{"compound": "Sn2BaTe3", "space_group": "Pmc2_1", "method": "DFT (LDA)", "remark": "doubtful: it includes the strain energy of another functional's geometry", "formation energy from the elements [eV/atom]": -0.76}
{"compound": "Ir2SrAs2", "space_group": "I4/mmm", "system": "(100) surface, 8.1 Å film", "method": "DFT-PBEsol", "density of states within about 0.2 eV of the Fermi energy [states/eV per atom]": 0.337}
{"compound": "CrLaS3", "space_group": "Pnma", "system": "(010) surface, 5.7 Å film", "method": "DFT-HSE06", "magnetic moment [μB per atom]": 0.60}
{"compound": "Li6S2Se", "space_group": "I4/mmm", "system": "(101) surface, 11.9 Å film", "method": "DFT-PBEsol", "computed minimum vertical band gap [eV]": 3.404}
{"compound": "YFeF6", "system": "sheet", "method": "DFT-HSE06", "CBM depth below vacuum [eV]": 5.08}
{"compound": "Fe4LaSr3O12", "space_group": "Im-3m", "system": "neutral O vacancy (V_O), 40-atom cell, from the pure elements", "method": "DFT-PBEsol", "defect formation enthalpy ΔHf [eV]": 2.79}
{"compound": "SnS", "space_group": "P2_12_12_1", "observed": "SnS (Pnma): formation enthalpy = -100.4 kJ/mol (298 K, marked uncertain)", "method": "DFT-HSE06", "formation energy from the elements [eV/atom]": -0.42}
{"compound": "Al4Co2Ir", "space_group": "R-3m", "system": "neutral N interstitial (N_i), 28-atom cell, from the pure elements", "method": "DFT-PBEsol", "defect formation enthalpy ΔHf [eV]": 0.49}